Calculated properties

| Crystal | Case | Functional | Remark | Estimated asymptotic outward kinetic energy of GeCl for an initial recoil energy of 7.157 eV [eV] | Estimated asymptotic outward kinetic energy of GeCl for an initial recoil energy of 8.161 eV [eV] |
|---|---|---|---|---|---|
| Si0.5Ge0.5(100)-(2×1), with one Cl on each dimer atom | recoil ejection of GeCl from the surface, kick 25° from the outward normal at a random open azimuth to the group GeCl as a whole, which has 2 Ge-Ge and 1 Ge-Si bonds to the surface and whose Ge lies 2.05 Å below the highest atom, 1.22 nm² cell at 0 K | r2SCAN molecular dynamics | not checked against measurements | 0.35 | 1.34 |